First-principles data

Task: estimate the VASP (PBEsol) result for CuInS2:Cd ([Cd] = 10^19 cm⁻³, growth temperature 850 °C, anion share 1, Cu share 1).
Answer: log₁₀ of the free-hole density nh in cm⁻³ 20.62, log₁₀(compensating charge density/cm⁻³) 18.14, log10 dopant solubility [cm^-3] 20.39 and chemical-potential supersaturation -0.327 eV

Q: What does our DFT code (r²SCAN) give for CuInSe2, doped with 10^18 cm⁻³ Cd, grown at 450 °C with anion share 0.8 and copper share 1?
A: The log₁₀ of the free-hole density nh in cm⁻³ is 20.69, the log₁₀(compensating charge density/cm⁻³) is 15.29 and the chemical-potential supersaturation is -0.461 eV.

Q: What does VASP (PBEsol) give for SnS, doped with 10^19.6 cm⁻³ Na, grown at 500 °C with anion share 0.98?
A: The log₁₀ of the free-hole density nh in cm⁻³ is 19.81, the log₁₀(compensating charge density/cm⁻³) is 12.71 and the chemical-potential supersaturation is -0.304 eV.

Q: What does our DFT code (r²SCAN) give for GaSb, doped with 10^19.27 cm⁻³ Zn, grown at 400 °C with anion share 0.5?
A: The log₁₀ of the free-hole density nh in cm⁻³ is 19.27, the log10 dopant solubility [cm^-3] is 20.52 and the chemical-potential supersaturation is -0.546 eV.

Task: estimate the VASP (PBEsol with hybrid band edges) result for Be-doped GaAs (10^20.6 cm⁻³) grown at 900 °C with an anion share of 0.65.
Answer: log₁₀ of the free-hole density nh in cm⁻³ 20.27, acceptor transition level relative to the VBM 0.0202 eV, log₁₀(compensating charge density/cm⁻³) 19.89 and chemical-potential supersaturation 0.0231 eV

Q: What does VASP (PBEsol with hybrid band edges) give for silicon containing 10^18.7 gallium atoms per cm³, grown in a 10^−1 bar hydrogen atmosphere at 750 °C and then heat-treated at 300 °C?
A: The log₁₀ of the free-hole density nh in cm⁻³ is 18.57, the acceptor transition level relative to the VBM is 0.0431 eV and the chemical-potential supersaturation is -0.149 eV.

Task: estimate the VASP (PBEsol) result for WSe2 grown in a hydrogen ambient (10^−4 bar, 1100 °C, anion share 0.75) with Nb at a doping level of 10^20.7 cm⁻³ and given a post-growth anneal at 675 °C.
Answer: log₁₀ of the free-hole density nh in cm⁻³ 20.70, acceptor transition level relative to the VBM 0.0789 eV, log10 dopant solubility [cm^-3] 21.22 and chemical-potential supersaturation -0.374 eV

Q: What does VASP (PBEsol) give for Nb-doped WS2 (10^19.2 cm⁻³) grown at 700 °C with an anion share of 0.7?
A: The log₁₀ of the free-hole density nh in cm⁻³ is 18.61, the acceptor transition level relative to the VBM is 0.110 eV, the log10 dopant solubility [cm^-3] is 20.61 and the chemical-potential supersaturation is -0.702 eV.

Task: estimate the VASP (PBEsol) result for CdTe, doped with 10^17.75 cm⁻³ Na, grown at 1000 °C with anion share 0.2.
Answer: log₁₀ of the free-hole density nh in cm⁻³ 14.21, log₁₀(compensating charge density/cm⁻³) 17.69, log10 dopant solubility [cm^-3] 20.75 and chemical-potential supersaturation -0.683 eV

Q: What does VASP (PBEsol with hybrid band edges) give for As-doped ZnTe (10^16.7 cm⁻³) grown at 700 °C with an anion share of 0.6?
A: The log₁₀ of the free-hole density nh in cm⁻³ is 16.72, the acceptor transition level relative to the VBM is 0.0495 eV and the chemical-potential supersaturation is -0.579 eV.

Q: What does our DFT code (r²SCAN) give for Ge, doped with 10^19.95 cm⁻³ Ga, grown at 650 °C?
A: The log₁₀ of the free-hole density nh in cm⁻³ is 19.95, the acceptor transition level relative to the VBM is 0.00847 eV and the chemical-potential supersaturation is -0.549 eV.

Q: What does our DFT code (r²SCAN) give for hexagonal 4H-SiC with Al at a doping level of 10^20.25 cm⁻³ (growth conditions: 2200 °C, anion share 1)?
A: The log₁₀ of the free-hole density nh in cm⁻³ is 19.90, the log₁₀(compensating charge density/cm⁻³) is 15.89 and the chemical-potential supersaturation is -0.422 eV.